At the rev-vdW-DF2//r²SCAN+rVV10 level, the reaction [C4H9S]* + AlMe2(OiPr) → Me* + [C4H9S]AlMe(OiPr) (AlMe2(OiPr) = isopropoxodimethylaluminium) at a full inhibitor layer of butanethiol (bound by BuSH → C4H9S* + ½ H2; 6.1 per nm²), less one molecule per cell, on bare W(110) slab (1.48 nm² cell) (remark: not checked against measurements; from a constrained structure, not a true saddle; the reference layer relaxed to a lower form) shows a transition-state energy (relative to the separated reactants) of 0.55 eV and an activation barrier (from the adsorbed state) of 1.05 eV.
According to r²SCAN+rVV10, the reaction Ru(EtCp)2 → C14H17Ru* + H* (by C-H scission; Ru(EtCp)2 = bis(ethylcyclopentadienyl)ruthenium) at a full inhibitor layer of bis(dimethylamino)dimethylsilane (bound by SiMe2(NMe2)2 + H* → SiC4H12N* + C2H7N; 1.9 per nm²), less one molecule per cell, on disordered RuO2 layer on Ru(0001), with 3.8 OH per nm² (a model of ruthenium's native oxide) (1.57 nm² cell) (remark: not checked against measurements; an unconfirmed saddle; one patch of a glass that a learned potential made) has a transition-state energy (relative to the separated reactants) of 0.27 eV and a shift of the transition-state energy by the inhibitor (inhibited less uninhibited surface, each at its best site) of 0.69 eV.
According to optB88-vdW//r²SCAN+rVV10, the reaction Ru(EtCp)2 → C14H17Ru* + H* (by C-H scission; Ru(EtCp)2 = bis(ethylcyclopentadienyl)ruthenium) at a full inhibitor layer of (dimethylamino)trimethylsilane (bound by SiMe3(NMe2) → SiC5H14N* + ½ H2; 2.0 per nm²), less one molecule per cell, on bare Cu(100) slab (1.01 nm² cell) (remark: not checked against measurements) has a transition-state energy (relative to the separated reactants) of 0.10 eV, a shift of the transition-state energy by the inhibitor (inhibited less uninhibited surface, each at its best site) of -0.03 eV and a reaction energy (from the separated reactants to the adsorbed products) of -0.54 eV.
According to rev-vdW-DF2//r²SCAN+rVV10, the reaction Ru(EtCp)2 → C14H17Ru* + H* (by C-H scission; Ru(EtCp)2 = bis(ethylcyclopentadienyl)ruthenium) on bare Ir(111) slab (1.02 nm² cell) (remark: r2SCAN+rVV10 missed its lab check on barriers; a higher saddle may lie on the way; crowded by its periodic images) has a transition-state energy (relative to the separated reactants) of -1.54 eV.
According to r²SCAN+rVV10, the reaction O-[C5H13O2Si]* + HfCl4 → O-HfCl3* + [C5H13O2Si]Cl at a full inhibitor layer of trimethoxy(propyl)silane (bound by Si(nPr)(OMe)3 + H* → SiC5H13O2* + CH4O; 2.0 per nm²), less one molecule per cell, on a-WO₃ surface (4.1 OH nm⁻²) representing the native oxide of tungsten (1.46 nm² cell) (remark: not checked against measurements; a higher saddle may lie on the way; an unconfirmed saddle; one patch of a glass that a learned potential made) has a transition-state energy (relative to the separated reactants) of 0.91 eV and an activation barrier (from the adsorbed state) of 2.51 eV.
According to optB88-vdW//r²SCAN+rVV10, the reaction O-H* + Hf(NEtMe)4 → O-Hf(NEtMe)3* + HNEtMe (Hf(NEtMe)4 = tetrakis(ethylmethylamido)hafnium) on amorphous InGaZnO₄ with 6.9 OH/nm² (2.33 nm² cell) (remark: r2SCAN+rVV10 missed its lab check on barriers; one patch of a glass that a learned potential made; other bonds change too; the slab has a lower form) has a transition-state energy (relative to the separated reactants) of -2.65 eV.
According to r²SCAN+rVV10, the reaction [C2H5S]* + Ru(EtCp)2 → EtCp* + [C2H5S]Ru(EtCp) (Ru(EtCp)2 = bis(ethylcyclopentadienyl)ruthenium) at a full inhibitor layer of diethyl disulfide (bound by Et2S2 → 2 C2H5S*; 2.8 per nm²) on pristine TiN(100) (1.78 nm² cell) (remark: not checked against measurements; from a constrained structure, not a true saddle) has a transition-state energy (relative to the separated reactants) of 4.65 eV.
According to rev-vdW-DF2//r²SCAN+rVV10, the reaction Ru(tmm)(CO)3 → RuC6H6O2* + CO* (Ru(tmm)(CO)3 = tricarbonyl(trimethylenemethane)ruthenium) on Mo(110), with half a layer of O in threefold hollows (2×1) (1.12 nm² cell) (remark: r2SCAN+rVV10 missed its lab check on barriers) has a transition-state energy (relative to the separated reactants) of -0.22 eV.
At the ωB97M-V//r²SCAN+rVV10 level, the reaction O-H* + AlH3(NMe3) → O-AlH2(NMe3)* + H2 (AlH3(NMe3) = trihydrido(trimethylamine)aluminium) at a full inhibitor layer of (dimethylamino)trimethylsilane (bound by SiMe3(NMe2) + H* → SiC3H9* + C2H7N; 2.8 per nm²) on amorphous SiO₂ with 4.1 OH/nm² (1.45 nm² cell) (remark: not checked against measurements; one patch of a glass that a learned potential made; the slab has a lower form) shows a transition-state energy (relative to the separated reactants) of 0.73 eV, an activation barrier (from the adsorbed state) of 1.24 eV, a shift of the transition-state energy by the inhibitor (inhibited less uninhibited surface, each at its best site) of 1.30 eV, a reaction energy (from the separated reactants to the adsorbed products) of -1.03 eV and a reaction energy (from the separated reactants to the separated products) of -0.90 eV.
According to HSE06-D3(BJ)//r²SCAN+rVV10, the reaction [C6H5N]H* + Ru(EtCp)2 → [C6H5N]Ru(EtCp)* + EtCpH (Ru(EtCp)2 = bis(ethylcyclopentadienyl)ruthenium) at a full inhibitor layer of aniline (bound by aniline → C6H6N* + H*; 2.7 per nm²) on clean amorphous Al₂O₃ (1.11 nm² cell) (remark: not checked against measurements; an unconfirmed saddle; one patch of a glass that a learned potential made) has a transition-state energy (relative to the separated reactants) of 2.64 eV and an activation barrier (from the adsorbed state) of 4.09 eV.
According to HSE06-D3(BJ)//r²SCAN+rVV10, the reaction [C4H10O3P]* + Ru(tmm)(CO)3 → [C4H10O3P]Ru(tmm)(CO)2* + CO (Ru(tmm)(CO)3 = tricarbonyl(trimethylenemethane)ruthenium) at a full inhibitor layer of butylphosphonic acid (bound by BuPO3H2 + OH* → PC4H10O3* + H2O; 4.7 per nm²) on amorphous Ta₂O₅ with 4.7 OH/nm² (1.27 nm² cell) (remark: not checked against measurements; a higher saddle may lie on the way; from a constrained structure, not a true saddle; one patch of a glass that a learned potential made; the slab has a lower form) has a transition-state energy (relative to the separated reactants) of 2.43 eV and an activation barrier (from the adsorbed state) of 2.94 eV.
According to optB88-vdW//r²SCAN+rVV10, the reaction MoO2Cl2 → MoO2Cl* + Cl* at a full inhibitor layer of (dimethylamino)trimethylsilane (bound by SiMe3(NMe2) → SiC5H14N* + H*; 2.7 per nm²) on adsorbate-free (111) surface of CoSi₂ whose outermost trilayer is Si-Co-Si (1.10 nm² cell) (remark: not checked against measurements; the inhibitors move aside, over an unknown barrier; the top may be a constrained point on the way into the layer) has a transition-state energy (relative to the separated reactants) of 0.02 eV and a shift of the transition-state energy by the inhibitor (inhibited less uninhibited surface, each at its best site) of 2.46 eV.
According to optB88-vdW//r²SCAN+rVV10, the reaction Al(iBu)3 → C12H26Al* + H* (by C-H scission; Al(iBu)3 = triisobutylaluminium) at a full inhibitor layer of aniline (bound by aniline → C6H6N* + ½ H2; 1.9 per nm²) on bare Ru(0001) (1.57 nm² cell) (remark: not checked against measurements) has a transition-state energy (relative to the separated reactants) of -0.61 eV, an activation barrier (from the adsorbed state) of 1.38 eV, a shift of the transition-state energy by the inhibitor (inhibited less uninhibited surface, each at its best site) of 1.45 eV and a reaction energy (from the separated reactants to the adsorbed products) of -1.43 eV.
According to r²SCAN+rVV10, the reaction [C6H5O]* + MoCl5 → Cl* + [C6H5O]MoCl4 at a full inhibitor layer of phenol (bound by phenol → C6H5O* + H*; 1.7 per nm²) on amorphous Si3N4 with 4.3 NH2 and 4.3 NH per nm² (1.16 nm² cell) (remark: not checked against measurements; from a constrained structure, not a true saddle; its edge-sharing tetrahedra may be unusually reactive; one patch of a glass that a learned potential made; the slab has a lower form) has a transition-state energy (relative to the separated reactants) of 0.43 eV and an activation barrier (from the adsorbed state) of 2.01 eV.
According to HSE06-D3(BJ)//r²SCAN+rVV10, the reaction O-H* + Ru(EtCp)2 → O-Ru(EtCp)* + EtCpH (Ru(EtCp)2 = bis(ethylcyclopentadienyl)ruthenium) at a full inhibitor layer of aniline (bound by aniline + OH* → C6H6N* + H2O; 2.7 per nm²), less one molecule per cell, on model native oxide of Mo: a-MoO₃, 4.1 OH nm⁻² (1.46 nm² cell) (remark: not checked against measurements; an unconfirmed saddle; one patch of a glass that a learned potential made) has a transition-state energy (relative to the separated reactants) of -0.34 eV, an activation barrier (from the adsorbed state) of 0.75 eV and a shift of the transition-state energy by the inhibitor (inhibited less uninhibited surface, each at its best site) of -0.19 eV.
At the rev-vdW-DF2//r²SCAN+rVV10 level, the reaction Ru(EtCp)2 → Ru(EtCp)* + EtCp* (Ru(EtCp)2 = bis(ethylcyclopentadienyl)ruthenium) at a full inhibitor layer of butanethiol (bound by BuSH + OH* → C4H9S* + H2O; 5.5 per nm²) on hydroxylated wurtzite ZnO(0001), with 5.6 bridging OH per nm² (1.44 nm² cell) (remark: not checked against measurements; from a constrained structure, not a true saddle; the polar slab has an unscreened field) shows a transition-state energy (relative to the separated reactants) of 9.89 eV, an activation barrier (from the adsorbed state) of 10.32 eV and a shift of the transition-state energy by the inhibitor (inhibited less uninhibited surface, each at its best site) of 9.11 eV.
According to rev-vdW-DF2//r²SCAN+rVV10, the reaction O-[C3H9Si]* + HfI4 → O-HfI3* + [C3H9Si]I at a full inhibitor layer of (dimethylamino)trimethylsilane (bound by SiMe3(NMe2) + H* → SiC3H9* + C2H7N; 2.5 per nm²) on amorphous HfO₂ with 6.7 OH/nm² (1.19 nm² cell) (remark: not checked against measurements; one patch of a glass that a learned potential made) has a transition-state energy (relative to the separated reactants) of 1.32 eV, an activation barrier (from the adsorbed state) of 1.86 eV, a reaction energy (from the separated reactants to the adsorbed products) of -0.46 eV and a reaction energy (from the separated reactants to the separated products) of -1.00 eV.
At the optB88-vdW//r²SCAN+rVV10 level, the reaction Ru(acac)2(CO)2 → Ru(acac)(CO)2* + acac* (Ru(acac)2(CO)2 = bis(acetylacetonato)dicarbonylruthenium) on bare Co(0001) slab (1.47 nm² cell) (remark: r2SCAN+rVV10 missed its lab check on barriers; a higher saddle may lie on the way) shows a transition-state energy (relative to the separated reactants) of -0.89 eV.
According to r²SCAN+rVV10, the reaction Hf(NMe2)4 → C8H23HfN4* + H* (by C-H scission; Hf(NMe2)4 = tetrakis(dimethylamido)hafnium) at a full inhibitor layer of aniline (bound by aniline → C6H6N* + ½ H2; 3.0 per nm²), less one molecule per cell, on bare Rh(111) slab (0.99 nm² cell) (remark: not checked against measurements; r2SCAN+rVV10's magnetism here may be an artefact) has a transition-state energy (relative to the separated reactants) of -1.14 eV, an activation barrier (from the adsorbed state) of 0.30 eV, a shift of the transition-state energy by the inhibitor (inhibited less uninhibited surface, each at its best site) of 2.49 eV and a reaction energy (from the separated reactants to the adsorbed products) of -1.77 eV.
At the rev-vdW-DF2//r²SCAN+rVV10 level, the reaction O-[C3H9Si]* + TiCl4 → O-TiCl3* + [C3H9Si]Cl at a full inhibitor layer of (dimethylamino)trimethylsilane (bound by SiMe3(NMe2) + H* → SiC3H9* + C2H7N; 3.4 per nm²), less one molecule per cell, on amorphous TiO2 with 4.1 OH per nm² (1.46 nm² cell) (remark: not checked against measurements; one patch of a glass that a learned potential made) shows a transition-state energy (relative to the separated reactants) of 0.53 eV, an activation barrier (from the adsorbed state) of 1.20 eV, a reaction energy (from the separated reactants to the adsorbed products) of 0.07 eV and a reaction energy (from the separated reactants to the separated products) of 0.08 eV.
At the r²SCAN+rVV10 level, the reaction O-H* + Hf(NMe2)4 → O-Hf(NMe2)3* + HNMe2 (Hf(NMe2)4 = tetrakis(dimethylamido)hafnium) on hydroxylated (0001) surface of hexagonal La₂O₃ with 10.0 OH groups per nm² (1.20 nm² cell) (remark: this method missed its lab check on barriers; a lower path may exist; other bonds change too; the slab has a lower form; the surface has many forms, and lower ones may exist) shows a transition-state energy (relative to the separated reactants) of -1.73 eV.
According to rev-vdW-DF2//r²SCAN+rVV10, the reaction [C4H9S]* + HfCl4 → Cl* + [C4H9S]HfCl3 at a full inhibitor layer of butanethiol (bound by BuSH + NH2* → C4H9S* + NH3; 3.4 per nm²), less one molecule per cell, on (2×1)-reconstructed Si(100) with each dimer capped by one NH₂ and one H (NH₂ groups all on the same side of the row) (1.18 nm² cell) (remark: not checked against measurements; an unconfirmed saddle) has a transition-state energy (relative to the separated reactants) of -0.09 eV and an activation barrier (from the adsorbed state) of 1.23 eV.
At the rev-vdW-DF2//r²SCAN+rVV10 level, the reaction MoF6 → MoF5* + F* on germanium (100) surface, 2×1 dimer reconstruction, with one hydrogen atom on each dimer atom (1.28 nm² cell) (remark: r2SCAN+rVV10 missed its lab check on barriers; a structure isn't fully relaxed; its electronic state is in doubt) shows a transition-state energy (relative to the separated reactants) of 1.16 eV.